DFT results

Task: estimate the DFT-r2SCAN result for InPSTe2 (Imm2) (at 2 GPa).
Answer: longest center-to-vertex distance in the S coordination polyhedron 2.878 Å and change in cell volume -9.195 %

Task: estimate the DFT-HSE06 result for Fe₅CoPd₂Ni₂ (P4/mmm) (+2% biaxial strain in the (001) plane) (remark: doubtful: it relaxed to a cell whose proportions differ from the given one's by over 8%).
Answer: computed bandgap energy 0.00 eV

Task: estimate the rev-vdW-DF2 result for As₄Se₂S₃ (C2/c) (-1.2% uniaxial strain along [100]).
Answer: hole effective mass mh* harmonically averaged over directions 0.338 m0, median ħω of optical transitions 3.048 eV, strain energy Es 0.752 meV per atom and uniaxial tensile stress (negative in compression) -0.764 GPa

Task: estimate the r2SCAN+D4 result for CuInSbSe₄ (Imma).
Answer: density of states N(E) averaged over approximately EF ± 0.4 eV 0.323 states/eV per atom

Task: estimate the PBEsol+SOC result for SrCaPt₄Sb₄ (P4mm) (+4.5% biaxial strain in the (001) plane) (remark: doubtful).
Answer: density of states N(E) averaged over approximately EF ± 0.2 eV 0.509 states/eV per atom

Task: estimate the r2SCAN+rVV10 result for SnBrI (Pnma) (+1% biaxial strain in the (001) plane).
Answer: conduction-band effective mass 0.44 m0

Q: What does HISS give for LaSc₂ZnN (P4/mmm)?
A: The elastic stiffness c33 is 195.6 GPa, the elastic stiffness c44 is 53.68 GPa, the VRH Poisson's ratio is 0.239, the longitudinal wave speed cL in a polycrystal is 5.786 km s⁻¹, the transverse elastic wave velocity in the polycrystal is 3.388 km s⁻¹ and the θD^el is 410.5 K.

Task: estimate the DFT-r2SCAN result for Ag₂Cu₂Al (Imm2) (-1% uniaxial strain along [100]) (remark: doubtful).
Answer: strain energy Es 0.138 meV per atom

Q: What does DFT-HSE06 give for NaInSbH (P6₃mc) (on the lattice of NaInAsH)?
A: The computed direct band gap is 2.301 eV.

Task: estimate the PBEsol+DMFT result for Pd₃Au₃In₂ (Pmmm) (-1% uniaxial strain along [001]).
Answer: largest paramagnetic-state d-shell local moment at long times 0.016 Bohr magnetons, largest instantaneous d-shell moment m_inst 0.667 Bohr magnetons and quasiparticle mass enhancement 1.017

Task: estimate the HSEsol result for Mn₉Cd₃CN₂ (P-3m1).
Answer: computed bandgap energy 0.00 eV

Q: What does WC give for Ga₄Al₂As₃Sb₃ (P3m1) (-3% biaxial strain in the (0001) plane)?
A: The computed bandgap energy is 0.00 eV.